PET-OMat-S (machine-learned potential) gives TiCrC2 [R-3m] (-3.6% uniaxial strain along [0001]) (remark: without LO-TO splitting) a highest zone-center phonon of 700 cm⁻¹. LDA gives Cs2AuAsI6 [P4/mmm, tetragonal] (using the Cs2AuSbI6 cell parameters) (remark: doubtful) a density of states within about 0.2 eV of the Fermi level of 0.312 states/eV per atom. LDA predicts that TiNbMoN3 [P3m1, trigonal] has a density of states within about 0.2 eV of the Fermi level of 0.441 states/eV per atom. PET-OMAD-S (machine-learned potential) predicts that BaSrTi2O6 [R3m] has a volume of 12.3 Å³ per atom. PBE gives KPS3 [C2/m] a density of 1.912 g/cm³, a mean distance to the nearest neighbour of 2.297 Å, a lattice constant a of 11.01 Å, a lattice constant b of 8.929 Å, a lattice constant c of 6.928 Å and a β of the conventional cell of 122.0 °. LAK predicts that LaAsTe [Pnma, orthorhombic] has a computed smallest direct gap of 0.343 eV. r2SCAN+rVV10 predicts that a 2D sheet of TiPtSTe3 (biaxial strain ε∥ = -0.75%) (remark: doubtful) has a work function of 4.43 eV. PBEsol gives ZrSi2O6 [C222, orthorhombic] (biaxially strained by +2.4% in the (001) plane) a volume of 17.4 Å³ per atom. MACE-MPA-0 (machine-learned potential) predicts that CaCuNiP2 [I-4m2, tetragonal] has a formation energy of -0.71 eV per atom. PET-OMat-S (machine-learned potential) predicts that PtAl2 [I4/mmm, tetragonal] (biaxially strained by -1% in the (001) plane) has an energy relative to the unstrained cell of 2.506 meV/atom and a mean in-plane stress, positive in tension of -2.658 GPa. HSE06@PBE predicts that MgCd5Se3Te3 [P3m1] (+0.5% uniaxial strain along [0001]) has a computed smallest direct gap of 1.020 eV. PBE+D3(BJ) predicts that ZnCd3Se4 [I-42m, tetragonal] (ε = -2.4% along [110], all other strain components zero) has an energy relative to the unstrained cell of 2.761 meV/atom and a uniaxial stress, positive in tension of -1.608 GPa. PBEsol predicts that CoPd3 [P4/mmm, tetragonal] has a magnetic moment of 0.71 μB per atom. In the lab, CoPd3 (phase not stated) shows a saturation moment per atom of 0.84 μB. r²SCAN gives Na4Cu3FeF12 [Amm2, orthorhombic] a magnetic moment of 0.20 μB per atom. PBE predicts that MgCoO2 [Cm, monoclinic] has a largest spin moment on one atom of 2.531 μB. HSE06@PBE predicts that In2GaAl3P6 [Cm, monoclinic] (+2% strain applied along the [010] axis) has a computed band gap of 2.09 eV. PBEsol predicts that ZrAu2 [I4/mmm, tetragonal] has a formation energy of -0.64 eV per atom. PBE predicts that face-centered tetragonal In (at 4 GPa) has a density of 7.575 g/cm³, a mean distance to the nearest neighbour of 3.265 Å and a change in volume of -8.520 %. In the lab, In (distorted ccp, I4/mmm) at ambient pressure shows a density of 7.31 g/cm³. PBE predicts that PbNbO3 [Pm-3m, cubic] (using the CaNbO3 cell parameters) has a density of states within about 0.2 eV of the Fermi level of 0.363 states/eV per atom. LDA gives AgAlO2 [P4/mmm, tetragonal] (using the AgGaO2 cell parameters) a mean Fermi velocity of 2.146 10⁵ m/s. MACE-MPA-0 (machine-learned potential) predicts that Fe4Co3 [R-3m, rhombohedral] has a lowest optical phonon at the zone centre (negative if imaginary) of 37.79 cm⁻¹. PBE gives Ge2Au2Te5 [P-3m1, trigonal] (remark: doubtful) a density of states within about 0.2 eV of the Fermi level of 0.394 states/eV per atom. MACE-MPA-0 (machine-learned potential) gives ZrNbO4 [P-4m2, tetragonal] a volume of 11.3 Å³ per atom. PBE+D3(BJ) predicts that γ-GaSe [R3m] (+0.75% biaxial strain in the (0001) plane) has an energy relative to the unstrained cell of 0.784 meV/atom and a mean in-plane stress, positive in tension of 0.803 GPa. PBEsol gives TiTaNbCo9 [P4mm, tetragonal] (biaxially strained by +2.4% in the (001) plane) a lattice constant a of 3.653 Å, a lattice constant c of 10.42 Å, a density of 10.17 g/cm³, a mean distance to the nearest neighbour of 2.510 Å, a shortest distance from Nb to its first shell of neighbours of 2.525 Å and a longest distance from Nb to its first shell of neighbours of 2.583 Å. PBE gives VO2 [Fm-3m, cubic] a density of states within about 0.2 eV of the Fermi level of 0.698 states/eV per atom, a mean Fermi velocity of 1.389 10⁵ m/s, a spin polarisation near the Fermi level of 100 % and a largest spin moment on one atom of 1.107 μB. PBEsol predicts that 4H-SiC [P63mc] (+3% biaxial strain in the (0001) plane) has a static dielectric constant of 10.9. In the lab, unstrained SiC (4H, P63mc) shows a static permittivity of 10.2. PBEsol predicts that TiZrGe [Cmcm, orthorhombic] (biaxially strained by +2.4% in the (001) plane) has a lattice constant a of 3.919 Å, a lattice constant b of 10.27 Å, a lattice constant c of 5.499 Å, a density of 6.356 g/cm³, a mean distance to the nearest neighbour of 2.699 Å and a shortest distance from Ti to its first shell of neighbours of 2.653 Å. PET-OMat-S (machine-learned potential) gives Pt5CoSi2Ge [Amm2, orthorhombic] a volume of 14.7 Å³ per atom. LDA predicts that wurtzite CdS has a computed smallest direct gap of 1.014 eV. Measurements on it find a band gap of 2.4 eV (greenockite). PBE+U gives Pd2V4O9F2 [C2/m, monoclinic] a lattice constant a of 14.72 Å, a lattice constant b of 3.536 Å, a lattice constant c of 10.18 Å and a β of the conventional cell of 129.3 °. r²SCAN gives LiPtNiF6 [P42nm, tetragonal] a magnetic moment of 0.11 μB per atom.